crystal; symmetry; theory; remark; electron effective mass [m_e]
Rb4ZnCdPbSn; #8; HSE06 hybrid DFT; -; 0.48
Cs6KNaS4; #121; BEEF-vdW; -; 0.36
InGeTe3; R-3; TM; -; 0.11
ZnSbI; Cmcm; HSE12+SOC; -; 0.21
SrCuInSe3; #11; rMS-RPBEl; -; 0.16
MgSn7O8; #38; DFT-LDA; -; 0.47
Pb2Cl5F; I4mm; r2SCAN meta-GGA; -; 0.39
AgGaP2S6; #5; r2SCAN+D3(BJ); -; 0.38
BaMgS2; #62; r2SCAN meta-GGA; -; 0.50
KNaCu2Te2; P-3m1; SCAN+rVV10; -; 0.11
La3AuS6; #2; r2SCAN+SOC; -; 1.18
AgAl3P2Te2; #115; HISS; -; 0.40
Cd4Hf3SnO12; P-1; r2SCAN meta-GGA; -; 0.30
CsLiCdSe2; #119; N12; -; 0.20
BaCa2MgSnSiO8; P3; DFT-LDA; -; 0.48
HfSe2I2; P-1; vdW-DF; -; 1.52
Ba4TeSeH4; #65; DFT-LDA; -; 0.43
Zn2SiGeP4; #82; AK13; -; 0.63
BaSrNiMoO6; #216; DFT-LDA; doubtful; 0.55
Ta2VO6; C2/m; rev-vdW-DF2+U+SOC; -; 1.35
Li2Nb2Se3S; #156; HISS; doubtful; 0.50
Cs2NiH4; #139; MS0; -; 0.58
CuAg5As2S8; #5; r2SCAN meta-GGA; -; 0.14
SnGe2Si5; #121; DFT (PBEsol); -; 0.19